Simulation summary

Formula & System & Functional & Remark & Thermochemical threshold energy at 0 K [eV] \\
\hline
gas-phase dissociative ionization e⁻ + EtSH → CH3CHSH⁺ + H + 2 e⁻ & parent molecule: ethanethiol & r²SCAN-D4//ωB97X-D3(BJ) & not checked against measurements & 10.72 \\
gas-phase negative ion formation via e⁻ + GaBrI → GaBr + I⁻ & - & CCSD(T)//ωB97X-D3(BJ) & not checked against measurements & -2.09 \\
gas-phase dissociative ionization e⁻ + SnMe(NH2) → Sn(NH2) + CH3⁺ + 2 e⁻ & - & B2GP-PLYP-D3(BJ)//ωB97X-D3(BJ) & not checked against measurements & 12.19 \\
gas-phase ion-pair dissociation e⁻ + CFCl → CCl⁺ + F⁻ + e⁻ & - & r²SCAN-D4//ωB97X-D3(BJ) & not checked against measurements & 10.75 \\
gas-phase dissociative ionization e⁻ + GeMeF3 → GeMeF2⁺ + F + 2 e⁻ & - & ωB97M-V//ωB97X-D3(BJ) & not checked against measurements & 13.72 \\
the gas-phase dissociative ionization e⁻ + ZrCl2(OiPr) → ZrCl(OiPr) + Cl⁺ + 2 e⁻ & - & ωB97M-V//ωB97X-D3(BJ) & not checked against measurements; a ground state's spin is unsure & 18.42 \\
ion-pair dissociation of gaseous PdO into Pd⁺ and O⁻ by electron impact & - & B2GP-PLYP-D3(BJ)//ωB97X-D3(BJ) & not checked against measurements; includes a large, rough spin-orbit shift & 8.99 \\
the gas-phase dissociative ionization e⁻ + PtI2 → PtI + I⁺ + 2 e⁻ & - & PBE0-D3(BJ)//ωB97X-D3(BJ) & not checked against measurements; includes a large, rough spin-orbit shift & 13.05 \\
gas-phase dissociative ionization e⁻ + BMe2(OH2) → BMe(OH2)⁺ + CH3 + 2 e⁻ & - & B2GP-PLYP-D3(BJ)//ωB97X-D3(BJ) & not checked against measurements & 9.50 \\
the gas-phase ion-pair formation e⁻ + ZnMe(OEt) → Zn(OEt)⁻ + CH3⁺ + e⁻ & - & r²SCAN-D4//ωB97X-D3(BJ) & not checked against measurements & 11.54 \\
gas-phase dissociative electron attachment e⁻ + GeMe3F → GeMe3 + F⁻ & - & PBE0-D3(BJ)//ωB97X-D3(BJ) & not checked against measurements & 2.38 \\
gas-phase ion-pair formation e⁻ + SbH2Me → SbHMe⁺ + H⁻ + e⁻ & - & ωB97M-V//ωB97X-D3(BJ) & not checked against measurements & 10.01 \\
gas-phase dissociative electron attachment e⁻ + AlCpH → AlCp + H⁻ & - & PBE0-D3(BJ)//ωB97X-D3(BJ) & not checked against measurements & 0.62 \\
electron-impact production of Br⁺ from gaseous SBr with neutral S and 2 free electrons in the final state & - & CCSD(T)//ωB97X-D3(BJ) & not checked against measurements & 14.06 \\
dissociative electron attachment to gas-phase Ir(O$_{2}$CH) giving O$_{2}$CH⁻ and Ir & - & CCSD(T)//ωB97X-D3(BJ) & not checked against measurements; a ground state's spin is unsure & -0.28 \\
the gas-phase dissociative electron attachment e⁻ + Zr(NMe2)4 → Zr(NMe2)3 + NMe2⁻ & - & ωB97M-V//ωB97X-D3(BJ) & not checked against measurements & 3.32 \\
gas-phase dissociative electron attachment e⁻ + MoO2(OMe) → MoO(OMe)⁻ + O & - & PBE0-D3(BJ)//ωB97X-D3(BJ) & not checked against measurements & 5.32 \\
dissociative electron ionisation of isolated MnO$_{3}$Cl to MnO$_{3}$⁺ + Cl + 2e⁻ (cation rearranged) & - & CCSD(T)//ωB97X-D3(BJ) & not checked against measurements; a large triples correction & 14.53 \\
reaction Ru(CO)$_{3}$(PF$_{3}$)(g) + e⁻ → Ru(CO)$_{3}$⁺(g) + PF$_{3}$(g) + 2e⁻ & - & r²SCAN-D4//ωB97X-D3(BJ) & not checked against measurements & 9.45 \\
ion-pair dissociation of gaseous AsO into As⁺ and O⁻ by electron impact & - & CCSD(T)//ωB97X-D3(BJ) & not checked against measurements; an atom's spin-orbit lowering may be too small & 13.24 \\
reaction P(NH$_{2}$)$_{3}$(g) + e⁻ → P(NH$_{2}$)$_{2}$⁺(g) + NH$_{2}$(g) + 2e⁻ & - & r²SCAN-D4//ωB97X-D3(BJ) & not checked against measurements & 9.37 \\
gas-phase negative ion formation via e⁻ + PbH$_{2}$ → PbH + H⁻ & - & CCSD(T)//ωB97X-D3(BJ) & not checked against measurements & 1.44 \\
the gas-phase dissociative electron attachment e⁻ + TiCl2(NEt2) → TiCl2 + NEt2⁻ & - & r²SCAN-D4//ωB97X-D3(BJ) & not checked against measurements & 2.85 \\
F atom elimination from PF$_{4}$ upon gas-phase electron capture to leave the PF$_{3}$⁻ anion & - & ωB97M-V//ωB97X-D3(BJ) & not checked against measurements & 2.66 \\
EI fragmentation CH$_{3}$OO + e⁻ → [CH$_{3}$]⁺ + O$_{2}$ + 2e⁻ (gas phase) & parent molecule: methylperoxyl radical & CCSD(T)//ωB97X-D3(BJ) & not checked against measurements & 11.10 \\
the gas-phase dissociative ionization e⁻ + RuCl2Br → RuClBr + Cl⁺ + 2 e⁻ & - & PBE0-D3(BJ)//ωB97X-D3(BJ) & not checked against measurements & 15.50 \\
gas-phase dissociative ionization e⁻ + InEt2(hmds) → InEt(hmds) + C2H5⁺ + 2 e⁻ & hmds: bis(trimethylsilyl)amido & B2GP-PLYP-D3(BJ)//ωB97X-D3(BJ) & not checked against measurements & 10.52 \\
gas-phase ion-pair formation e⁻ + VMe → V⁺ + CH3⁻ + e⁻ & - & B2GP-PLYP-D3(BJ)//ωB97X-D3(BJ) & not checked against measurements & 8.81 \\
the gas-phase ion-pair formation e⁻ + HfCpH → HfH⁺ + Cp⁻ + e⁻ & - & PBE0-D3(BJ)//ωB97X-D3(BJ) & not checked against measurements; a ground state's spin is unsure; a structure keeps a stray imaginary mode & 9.63 \\
process e⁻ + SiH$_{2}$(OH$_{2}$) → SiH(OH$_{2}$)⁻ + H (DEA, gas phase, product anion as loosely associated fragments) & - & PBE0-D3(BJ)//ωB97X-D3(BJ) & not checked against measurements & 1.98 \\
gas-phase dissociative ionization e⁻ + SnMe3(NH2) → SnMe2(NH2)⁺ + CH3 + 2 e⁻ & - & PBE0-D3(BJ)//ωB97X-D3(BJ) & not checked against measurements & 8.94 \\
appearance of Br⁺ from gaseous TeOBr$_{2}$ under electron impact (co-products: TeOBr + 2 e⁻) & - & B2GP-PLYP-D3(BJ)//ωB97X-D3(BJ) & not checked against measurements & 13.79 \\